Relaxed structures from a DFT study of N on O's site near the interface of amorphous HfO2 on amorphous In3GaZn2O8

They can include metastable forms and reference structures, such as a clean host or a free molecule. Learned potentials proposed many of the starting structures, and made any amorphous part.

A periodic cell (Ga10Hf40In30NO159Zn20, charge +3, net moment 2 μB), relaxed in r2SCAN:
260
Lattice="11 0 0 0 11 0 0 0 26.6804" pbc="T T T"
O 4.358 5.734 0.349
In 1.722 9.237 0.251
O 5.07 10.993 0.509
Ga 0.838 4.069 0.737
O 3.465 8.252 0.748
In 9.634 1.817 0.924
O 10.511 5.385 0.916
Zn 5.054 1.854 1.056
O 0.407 7.776 1.15
O 7.003 5.293 1.433
Zn 6.911 7.38 1.411
O 7.403 9.645 1.49
O 8.854 7.335 1.653
In 9.613 9.387 1.77
In 1.895 0.941 1.933
O 0.591 2.6 1.92
O 0.696 10.211 1.898
O 1.949 5.05 1.967
In 4.872 9.496 1.954
In 3.647 6.513 2.115
Zn 7.202 0.415 2.25
In 8.882 5.235 2.321
O 9.228 0.4 2.445
O 3.574 2.14 2.42
Zn 5.861 4.114 2.388
Ga 0.728 6.431 2.412
O 6.405 2.272 2.474
O 9.158 3.189 2.787
O 5.391 7.598 2.766
O 3.125 10.398 2.93
Zn 3.008 3.787 3.239
O 2.101 7.296 3.364
O 4.591 5.014 3.496
O 5.768 10.699 3.561
O 10.507 5.867 3.67
In 1.536 9.232 3.669
Zn 4.219 0.846 3.835
Zn 7.707 2.46 3.895
O 10.272 9.09 3.897
In 10.997 3.377 3.977
O 0.67 1.284 4.294
O 7.902 5.612 4.262
In 9.939 0.133 4.452
In 5.799 6.558 4.621
In 9.227 7.375 4.581
O 1.857 3.951 4.755
O 7.987 0.69 4.851
O 7.283 8.074 4.937
In 6.631 9.93 5.319
O 3.471 1.272 5.519
O 7.057 3.143 5.628
O 9.809 3.653 5.7
O 3.903 6.961 5.724
O 1.827 9.387 5.766
Ga 8.126 4.649 5.858
In 2.639 5.308 6.085
In 1.528 0.974 6.217
O 6.363 5.541 6.408
O 10.569 0.021 6.519
O 9.924 7.769 6.514
Ga 3.328 8.517 6.521
O 4.793 9.681 6.454
In 7.675 1.43 6.786
Zn 5.488 3.613 6.803
Ga 4.284 0.404 6.934
Zn 0.207 9.148 6.896
O 7.573 10.363 7.186
O 5.626 1.573 7.281
O 3.849 4.332 7.434
O 1.06 5.51 7.402
In 10.729 3.933 7.604
O 8.799 5.162 7.61
O 0.817 2.156 7.909
Ga 9.17 6.968 7.931
O 2.775 0.248 7.959
Zn 6.05 6.443 7.981
O 8.899 2.227 8.207
O 2.801 8.094 8.254
In 10.267 0.597 8.579
O 7.572 7.527 8.713
O 0.385 9.732 8.812
O 6.183 3.692 8.861
Zn 1.496 6.701 8.872
In 7.173 9.644 9.077
Zn 5.606 1.774 9.267
Zn 2.115 1.892 9.336
In 8.131 3.884 9.332
O 10.475 7.013 9.266
In 4.211 4.49 9.506
In 2.454 9.773 9.521
O 5.28 6.381 9.725
O 5.7 10.962 9.738
O 3.914 2.472 9.832
O 10.161 4.25 9.814
O 9.058 10.16 9.862
O 2.61 5.734 10.242
Ga 10.5 8.804 10.267
O 10.448 1.346 10.51
O 2.272 0.462 10.722
Ga 9.916 5.95 10.791
O 1.303 8.175 10.803
O 7.452 2.429 11.003
In 6.993 6.989 10.967
O 8.094 5.223 11.144
In 3.771 7.254 11.088
O 6.654 8.973 11.084
O 3.793 9.264 11.149
O 1.704 2.997 11.214
O 9.211 7.662 11.299
Ga 5.35 10.251 11.497
In 10.696 3.082 11.63
In 9.137 0.321 11.699
In 3.592 1.937 11.888
N 8.149 2.467 12.036
Zn 0.984 0.395 12.099
O 4.082 4.09 12.051
In 2.083 4.817 12.15
O 10.889 5.24 12.2
O 10.696 9.787 12.153
O 5.407 0.96 12.356
O 5.365 6.737 12.461
In 1.239 8.332 12.87
Zn 8.036 4.426 12.981
O 10.645 1.486 13.134
O 7.935 10.472 13.085
O 2.595 6.642 13.15
In 9.029 8.629 13.168
Ga 4.974 5.105 13.262
O 2.49 0.928 13.475
O 5.17 9.818 13.596
O 6.398 4.132 13.815
O 1.197 3.881 13.94
O 10.646 7.461 13.899
Zn 5.845 8.028 13.947
O 7.638 7.379 13.954
Hf 6.298 0.417 14.249
Zn 3.386 10.357 14.334
O 9.249 4.472 14.412
Hf 10.972 5.543 14.439
Hf 1.161 2.007 14.74
O 2.231 8.766 14.65
Zn 9.801 0.64 14.981
O 4.272 5.294 14.975
O 5.15 1.941 15.119
O 0.514 10.907 15.343
O 8.019 0.505 15.395
Hf 3.133 7.003 15.366
Zn 8.223 6.684 15.626
O 4.895 7.976 15.648
O 10.459 2.39 15.725
Hf 5.765 3.9 15.805
O 1.473 5.906 15.834
O 2.436 2.381 16.213
O 9.959 5.926 16.247
O 5.792 10.742 16.154
O 3.085 10.724 16.255
O 7.437 2.828 16.405
O 6.873 5.462 16.424
Hf 9.232 3.835 16.49
Hf 1.367 9.708 16.721
Hf 4.305 1.192 16.872
O 7.638 7.991 16.998
O 2.485 7.855 17.249
Hf 5.793 8.938 17.207
Hf 7.753 0.947 17.353
O 4.592 3.435 17.366
O 10.785 8.288 17.366
O 0.136 4.13 17.596
O 9.469 10.715 17.63
Hf 0.634 6.417 17.691
Hf 2.025 3.334 17.924
O 9.223 2.116 18.224
O 8.613 4.673 18.225
O 5.914 1.282 18.308
Hf 9.027 8.828 18.331
Hf 7.042 6.026 18.39
O 5.298 7.395 18.429
O 4.471 9.917 18.513
O 7.207 10.046 18.51
O 1.281 10.678 18.468
O 3.338 1.869 18.673
O 2.179 5.202 18.716
O 0.881 2.15 19.115
Hf 10.474 0.583 19.23
O 5.965 4.816 19.384
Hf 3.609 8.162 19.415
Hf 5.215 2.999 19.466
Hf 10.051 3.701 19.457
O 10.67 5.885 19.507
O 8.333 7.215 19.481
O 1.489 7.726 19.723
O 10.01 9.509 19.974
Hf 5.885 10.706 20.049
Hf 2.488 0.679 20.112
O 6.82 2.426 20.49
O 4.505 1.046 20.729
O 9.809 1.956 20.693
O 8.704 4.52 20.74
Hf 1.524 5.789 20.661
O 3.617 6.58 20.673
O 2.7 9.714 20.745
O 5.059 9.035 20.901
O 0.617 0.193 21.001
O 0.484 3.999 21.039
O 4.267 3.688 21.149
Hf 9.282 6.367 21.155
Hf 0.688 9.079 21.198
O 7.316 10.656 21.388
O 2.283 1.927 21.728
O 0.1 6.988 21.875
Hf 7.479 3.471 21.987
Hf 0.296 2.142 22.091
O 8.006 7.62 22.093
Hf 4.399 5.49 22.235
O 6.412 5.194 22.396
O 2.254 5.634 22.551
Hf 3.89 9.126 22.609
Hf 4.141 2.149 22.664
Hf 8.19 9.53 22.677
O 1.948 8.563 22.829
O 10.208 9.398 22.789
O 4.191 0.023 23.115
O 8.869 5.391 23.096
O 6.186 2.352 23.248
O 8.902 2.613 23.263
O 4.793 7.365 23.284
O 4.034 4.049 23.637
O 0.594 0.666 23.718
O 0.441 3.248 23.816
Hf 7.261 6.586 23.814
Hf 1.353 6.861 23.843
O 7.268 8.645 24.28
O 8.615 10.917 24.261
Hf 9.728 4.199 24.535
O 3.212 1.825 24.561
Hf 7.523 1.7 24.675
Hf 10.505 10.242 24.687
O 6.131 0.184 24.919
O 10.931 5.902 24.916
O 3.728 9.187 24.868
O 5.755 5.79 25.005
O 2.8 6.295 25.076
O 0.573 8.489 25.249
Hf 4.127 0.108 25.256
Hf 1.178 1.888 25.259
O 8.055 3.5 25.49
O 8.398 6.269 25.523
Hf 3.862 4.312 25.608
Hf 4.487 7.372 25.6
Hf 7.274 9.889 26.082
O 10.85 0.557 26.198
O 10.607 3.12 26.199
O 9.284 9.138 26.233
O 2.181 3.485 26.295
Zn 6.776 4.687 26.296
O 5.302 3.153 26.364
Hf 10.038 7.099 26.36
O 2.388 0.297 26.509
O 7.921 0.955 26.644
O 6.031 8.289 26.574

A periodic cell (Ga10Hf40In30NO159Zn20, charge +4, net moment 1 μB), relaxed in r2SCAN:
260
Lattice="11 0 0 0 11 0 0 0 26.6804" pbc="T T T"
O 4.356 5.726 0.34
In 1.723 9.229 0.258
O 5.077 10.976 0.499
Ga 0.83 4.062 0.738
O 3.47 8.244 0.74
In 9.624 1.808 0.927
O 10.503 5.374 0.908
Zn 5.062 1.838 1.056
O 0.408 7.763 1.14
O 7.001 5.279 1.426
Zn 6.905 7.366 1.41
O 7.401 9.641 1.488
O 8.85 7.324 1.621
In 9.611 9.375 1.77
In 1.89 0.933 1.943
O 0.585 2.59 1.914
O 0.695 10.198 1.899
O 1.946 5.042 1.964
In 4.871 9.489 1.958
In 3.648 6.502 2.112
Zn 7.204 0.396 2.285
In 8.879 5.23 2.321
O 9.228 0.388 2.445
O 3.575 2.13 2.414
Zn 5.865 4.101 2.393
Ga 0.73 6.426 2.412
O 6.408 2.257 2.475
O 9.156 3.182 2.785
O 5.392 7.588 2.761
O 3.125 10.39 2.929
Zn 3.008 3.777 3.235
O 2.105 7.29 3.359
O 4.592 5.005 3.493
O 5.766 10.684 3.571
O 10.504 5.866 3.665
In 1.538 9.224 3.674
Zn 4.222 0.841 3.831
Zn 7.709 2.457 3.898
O 10.271 9.077 3.896
In 10.995 3.367 3.974
O 0.672 1.271 4.286
O 7.901 5.605 4.261
In 9.94 0.122 4.454
In 5.8 6.551 4.62
In 9.23 7.366 4.594
O 1.855 3.94 4.751
O 7.989 0.682 4.852
O 7.285 8.066 4.939
In 6.635 9.92 5.33
O 3.476 1.267 5.516
O 7.059 3.137 5.632
O 9.807 3.648 5.697
O 3.905 6.952 5.723
O 1.833 9.381 5.77
Ga 8.126 4.645 5.86
In 2.64 5.298 6.078
In 1.533 0.968 6.21
O 6.369 5.538 6.412
O 10.575 0.015 6.519
O 9.927 7.766 6.525
Ga 3.333 8.506 6.523
O 4.798 9.671 6.464
In 7.682 1.426 6.788
Zn 5.49 3.606 6.799
Ga 4.291 0.399 6.927
Zn 0.215 9.143 6.901
O 7.581 10.359 7.194
O 5.632 1.565 7.286
O 3.85 4.322 7.429
O 1.063 5.498 7.401
In 10.731 3.923 7.598
O 8.806 5.159 7.615
O 0.822 2.149 7.908
Ga 9.178 6.962 7.941
O 2.784 0.246 7.959
Zn 6.056 6.446 7.98
O 8.907 2.225 8.213
O 2.807 8.083 8.259
In 10.276 0.593 8.579
O 7.578 7.523 8.729
O 0.395 9.727 8.818
O 6.185 3.691 8.865
Zn 1.502 6.686 8.866
In 7.184 9.641 9.084
Zn 5.611 1.77 9.266
Zn 2.141 1.876 9.311
In 8.132 3.885 9.332
O 10.487 7.007 9.275
In 4.216 4.494 9.494
In 2.468 9.767 9.517
O 5.279 6.389 9.724
O 3.921 2.477 9.832
O 10.161 4.248 9.826
O 5.728 10.965 9.763
O 9.068 10.155 9.865
O 2.611 5.719 10.25
Ga 10.515 8.797 10.27
O 10.46 1.329 10.518
O 2.291 0.461 10.715
Ga 9.92 5.944 10.801
O 1.327 8.172 10.813
O 7.46 2.425 11.008
In 6.987 6.99 10.967
In 3.757 7.255 11.081
O 6.707 8.988 11.131
O 3.82 9.262 11.142
O 1.71 2.987 11.241
O 8.092 5.222 11.16
O 9.223 7.654 11.304
Ga 5.369 10.247 11.51
In 10.696 3.077 11.619
In 9.133 0.304 11.695
In 3.597 1.934 11.878
N 8.148 2.46 12.046
Zn 0.979 0.396 12.064
O 4.095 4.08 12.074
O 10.698 9.78 12.148
In 2.094 4.808 12.162
O 10.894 5.236 12.215
O 5.421 0.975 12.366
O 5.35 6.744 12.466
In 1.223 8.332 12.877
Zn 8.038 4.419 12.99
O 10.66 1.487 13.133
O 2.567 6.634 13.177
In 9.016 8.611 13.166
O 7.997 10.493 13.17
Ga 4.985 5.107 13.271
O 2.507 0.912 13.467
O 5.196 9.83 13.592
O 6.42 4.183 13.882
O 10.633 7.461 13.92
O 1.204 3.885 13.97
O 7.633 7.364 13.975
Zn 5.844 8.031 13.953
Hf 6.303 0.462 14.238
Zn 3.401 10.338 14.31
O 9.283 4.416 14.412
Hf 10.972 5.545 14.434
O 2.228 8.769 14.649
Hf 1.177 1.988 14.703
Zn 9.787 0.597 14.941
O 4.252 5.303 14.978
O 5.18 1.986 15.157
O 0.496 10.874 15.317
O 8.002 0.698 15.397
Hf 3.121 7.006 15.356
O 10.489 2.329 15.735
Zn 8.19 6.687 15.663
O 4.872 8 15.652
O 1.447 5.932 15.843
Hf 5.735 3.958 15.856
O 5.805 10.764 16.134
O 2.438 2.352 16.201
O 3.097 10.711 16.235
O 9.913 5.896 16.281
Hf 9.314 3.771 16.44
O 7.436 2.958 16.517
O 6.77 5.565 16.48
Hf 1.367 9.713 16.702
Hf 4.278 1.202 16.86
O 7.6 8.054 16.992
Hf 5.752 9.008 17.188
O 2.472 7.862 17.259
Hf 7.736 1.003 17.368
O 4.501 3.497 17.389
O 10.767 8.305 17.355
O 0.155 4.13 17.582
O 9.442 10.764 17.629
Hf 0.649 6.447 17.703
Hf 2.073 3.35 17.9
O 9.22 2.185 18.227
O 8.652 4.752 18.201
O 5.888 1.314 18.281
Hf 9.014 8.864 18.317
Hf 6.907 6.179 18.4
O 5.271 7.438 18.446
O 1.275 10.694 18.449
O 4.445 9.949 18.511
O 7.186 10.087 18.514
O 3.334 1.863 18.668
O 2.172 5.218 18.719
O 0.896 2.174 19.106
Hf 10.486 0.591 19.225
O 6.055 4.774 19.341
Hf 3.561 8.197 19.425
Hf 5.202 2.988 19.473
Hf 10.153 3.688 19.483
O 10.652 5.865 19.487
O 8.335 7.223 19.45
O 1.458 7.725 19.709
O 9.999 9.533 19.957
Hf 2.487 0.686 20.114
Hf 5.885 10.719 20.068
O 6.811 2.398 20.483
O 4.497 1.063 20.726
O 9.836 1.954 20.689
O 8.709 4.479 20.683
Hf 1.529 5.799 20.671
O 3.61 6.602 20.668
O 2.682 9.713 20.736
O 5.046 9.053 20.897
O 0.617 0.19 20.995
O 4.263 3.71 21.132
O 0.505 4.001 21.054
Hf 9.266 6.338 21.144
Hf 0.664 9.081 21.206
O 7.31 10.654 21.403
O 2.279 1.928 21.73
O 0.082 6.976 21.851
Hf 7.491 3.461 21.974
Hf 0.296 2.118 22.124
O 8.007 7.605 22.073
Hf 4.395 5.502 22.248
O 6.411 5.187 22.366
O 2.253 5.641 22.549
Hf 3.883 9.125 22.617
Hf 4.139 2.155 22.67
Hf 8.188 9.515 22.678
O 1.94 8.555 22.815
O 10.209 9.389 22.783
O 4.177 0.027 23.107
O 8.862 5.353 23.052
O 6.187 2.35 23.23
O 8.911 2.598 23.248
O 4.798 7.365 23.272
O 4.032 4.05 23.631
O 0.594 0.658 23.72
O 0.445 3.243 23.823
Hf 7.259 6.57 23.804
Hf 1.352 6.861 23.856
O 7.272 8.625 24.273
O 8.616 10.903 24.251
Hf 9.722 4.195 24.538
O 3.215 1.829 24.563
Hf 7.523 1.685 24.662
Hf 10.5 10.231 24.697
O 6.129 0.174 24.903
O 10.928 5.892 24.906
O 3.732 9.181 24.857
O 5.754 5.782 24.991
O 2.8 6.292 25.07
O 0.576 8.481 25.246
Hf 4.125 0.104 25.255
Hf 1.177 1.88 25.272
O 8.041 3.492 25.466
O 8.412 6.233 25.487
Hf 3.856 4.301 25.61
Hf 4.491 7.367 25.603
Hf 7.269 9.886 26.085
O 10.849 0.543 26.2
O 10.594 3.106 26.195
O 9.279 9.128 26.225
O 2.171 3.481 26.293
Zn 6.766 4.668 26.293
O 5.294 3.142 26.363
Hf 10.031 7.09 26.359
O 2.388 0.292 26.506
O 7.923 0.948 26.625
O 6.039 8.275 26.566

A periodic cell (Ga10Hf40In30NO159Zn20, charge +2, net moment 1 μB), relaxed in r2SCAN:
260
Lattice="11 0 0 0 11 0 0 0 26.6804" pbc="T T T"
O 4.36 5.754 0.338
In 1.726 9.253 0.25
O 5.069 0.014 0.522
Ga 0.845 4.076 0.739
O 3.474 8.276 0.747
In 9.643 1.821 0.934
O 10.521 5.394 0.912
Zn 5.067 1.873 1.086
O 0.411 7.79 1.142
O 7.012 5.303 1.431
Zn 6.918 7.394 1.414
O 7.418 9.661 1.489
O 8.863 7.345 1.628
In 9.629 9.393 1.781
O 0.61 2.606 1.923
O 0.722 10.219 1.907
In 1.918 0.951 1.971
O 1.959 5.064 1.959
In 4.874 9.525 1.972
In 3.655 6.529 2.107
Zn 7.221 0.42 2.276
In 8.895 5.246 2.322
Zn 5.896 4.131 2.432
Ga 0.737 6.446 2.407
O 9.25 0.405 2.464
O 3.598 2.146 2.465
O 6.444 2.291 2.476
O 9.177 3.194 2.775
O 5.393 7.622 2.755
O 3.146 10.421 2.98
Zn 3.024 3.811 3.248
O 2.109 7.316 3.348
O 4.597 5.042 3.483
O 5.789 10.72 3.576
O 10.521 5.889 3.667
In 1.549 9.245 3.691
Zn 4.238 0.86 3.909
Zn 7.742 2.464 3.914
O 10.293 9.099 3.901
In 0.015 3.37 3.984
O 7.919 5.622 4.238
O 0.741 1.269 4.298
In 9.976 0.146 4.477
In 5.787 6.613 4.624
In 9.243 7.381 4.597
O 1.862 3.98 4.751
O 8.022 0.706 4.88
O 7.305 8.115 4.872
In 6.65 9.949 5.34
O 3.606 1.315 5.633
O 7.024 3.13 5.634
O 9.783 3.615 5.67
O 3.871 7.013 5.695
Ga 8.088 4.66 5.843
O 1.855 9.442 5.782
In 2.63 5.346 6.096
In 1.615 0.961 6.234
O 6.361 5.583 6.337
O 10.612 0.038 6.524
O 9.925 7.818 6.522
O 4.822 9.732 6.497
Ga 3.358 8.561 6.551
In 7.689 1.456 6.82
Zn 5.47 3.623 6.826
Zn 0.239 9.162 6.926
Ga 4.386 0.452 7.102
O 7.558 10.386 7.21
O 3.794 4.303 7.427
O 1.03 5.535 7.386
O 8.83 5.183 7.549
O 5.706 1.645 7.551
In 10.725 3.921 7.581
O 0.868 2.17 7.901
Ga 9.183 6.974 7.926
O 2.799 0.251 7.998
Zn 6.154 6.223 8.084
O 8.946 2.27 8.205
O 2.773 8.111 8.255
In 10.293 0.615 8.574
O 6.221 4.177 8.685
O 7.581 7.491 8.726
O 0.384 9.749 8.836
Zn 1.477 6.697 8.889
In 7.122 9.575 9.073
Zn 2.191 1.897 9.331
In 8.121 3.932 9.335
O 10.466 7.024 9.27
In 4.222 4.507 9.496
Zn 5.72 1.626 9.565
In 2.466 9.757 9.561
O 5.472 10.736 9.66
O 10.175 4.269 9.78
O 5.236 6.455 9.794
O 9.003 10.184 9.83
O 4.031 2.481 9.864
O 2.591 5.704 10.241
Ga 10.474 8.826 10.279
O 10.549 1.266 10.519
O 2.333 0.468 10.732
O 7.224 2.52 10.698
Ga 9.898 5.963 10.801
O 1.273 8.158 10.793
In 6.981 6.967 11.03
O 8.113 5.23 11.143
In 3.746 7.21 11.142
O 6.663 8.968 11.138
O 1.705 2.983 11.193
O 9.205 7.68 11.304
O 3.688 9.214 11.299
In 10.663 3.074 11.547
Ga 5.28 10.164 11.512
In 9.014 0.355 11.647
N 8.049 2.308 11.742
In 3.586 1.929 11.911
Zn 0.918 0.428 12.007
O 4.069 4.072 12.089
O 10.675 9.807 12.127
In 2.072 4.794 12.153
O 10.897 5.236 12.184
O 5.413 0.905 12.295
O 5.36 6.724 12.514
Zn 8.086 4.008 12.884
In 1.234 8.354 12.854
O 10.6 1.523 13.121
O 2.574 6.635 13.152
In 9.039 8.64 13.173
O 7.955 10.451 13.158
Ga 5.024 5.067 13.264
O 2.461 0.927 13.471
O 5.143 9.808 13.621
O 6.438 4.082 13.813
O 1.188 3.878 13.942
O 10.651 7.46 13.888
O 7.631 7.427 13.977
Zn 5.835 8.024 13.976
Hf 6.3 0.386 14.234
Zn 3.35 10.357 14.321
O 9.211 4.459 14.383
Hf 10.937 5.527 14.399
Hf 1.131 2.003 14.716
O 2.212 8.759 14.654
Zn 9.766 0.645 14.883
O 4.283 5.276 14.968
O 5.145 1.918 15.103
Hf 3.115 6.978 15.34
O 0.472 10.893 15.332
O 8.004 0.533 15.407
Zn 8.206 6.655 15.598
O 10.434 2.375 15.722
O 4.867 7.958 15.665
Hf 5.765 3.884 15.791
O 1.454 5.89 15.81
O 2.415 2.365 16.199
O 9.944 5.911 16.224
O 5.789 10.725 16.154
O 3.067 10.716 16.253
O 7.427 2.829 16.427
O 6.856 5.455 16.42
Hf 9.226 3.83 16.464
Hf 1.344 9.701 16.698
Hf 4.299 1.177 16.857
O 7.627 7.964 17.008
O 2.454 7.831 17.239
Hf 5.786 8.922 17.203
Hf 7.751 0.942 17.355
O 4.584 3.411 17.352
O 10.767 8.273 17.36
O 0.127 4.12 17.584
O 9.457 10.701 17.639
Hf 0.625 6.404 17.659
Hf 2.017 3.321 17.905
O 9.219 2.104 18.235
O 8.613 4.668 18.215
O 5.905 1.268 18.309
Hf 9.016 8.816 18.33
Hf 7.041 6.016 18.378
O 5.289 7.386 18.437
O 4.462 9.907 18.51
O 7.199 10.032 18.515
O 1.268 10.667 18.461
O 3.329 1.859 18.664
O 2.17 5.19 18.705
O 0.875 2.145 19.11
Hf 10.468 0.574 19.226
Hf 10.046 3.695 19.443
O 5.956 4.803 19.366
Hf 3.601 8.157 19.407
Hf 5.207 2.989 19.454
O 10.669 5.881 19.498
O 8.326 7.204 19.484
O 1.489 7.726 19.732
O 10.002 9.496 19.979
Hf 5.878 10.698 20.042
Hf 2.48 0.676 20.103
O 6.812 2.422 20.488
Hf 1.522 5.785 20.646
O 4.498 1.043 20.724
O 9.807 1.953 20.695
O 8.701 4.515 20.733
O 3.616 6.569 20.662
O 2.698 9.716 20.744
O 5.053 9.03 20.901
O 0.612 0.19 20.999
O 0.478 3.997 21.035
O 4.267 3.686 21.146
Hf 9.284 6.361 21.145
Hf 0.686 9.076 21.193
O 7.307 10.652 21.388
O 2.28 1.924 21.723
O 0.099 6.985 21.872
Hf 7.477 3.469 21.98
Hf 0.294 2.145 22.087
O 8.013 7.619 22.091
Hf 4.397 5.49 22.228
O 6.412 5.195 22.389
O 2.253 5.632 22.542
Hf 3.89 9.133 22.607
Hf 4.139 2.148 22.658
Hf 8.193 9.53 22.672
O 1.949 8.565 22.828
O 10.211 9.399 22.79
O 4.199 0.028 23.117
O 8.87 5.386 23.089
O 6.186 2.352 23.248
O 8.9 2.614 23.263
O 4.789 7.37 23.279
O 4.035 4.051 23.635
O 0.598 0.67 23.72
O 0.437 3.25 23.816
Hf 7.267 6.586 23.809
Hf 1.355 6.862 23.834
O 7.273 8.647 24.275
O 8.616 10.92 24.255
Hf 9.728 4.205 24.536
O 3.209 1.826 24.556
Hf 7.527 1.705 24.675
Hf 10.507 10.244 24.685
O 6.136 0.19 24.928
O 10.935 5.905 24.912
O 3.73 9.2 24.87
O 5.761 5.796 25.001
O 2.806 6.305 25.067
O 0.579 8.495 25.246
Hf 4.132 0.12 25.264
Hf 1.18 1.891 25.263
O 8.051 3.509 25.487
O 8.407 6.272 25.512
Hf 3.865 4.324 25.605
Hf 4.494 7.385 25.597
Hf 7.286 9.896 26.084
O 10.856 0.557 26.199
O 10.609 3.123 26.203
O 9.291 9.147 26.229
O 2.183 3.497 26.287
Zn 6.77 4.687 26.303
O 5.294 3.158 26.369
Hf 10.042 7.109 26.356
O 2.397 0.316 26.521
O 7.937 0.962 26.64
O 6.042 8.298 26.569
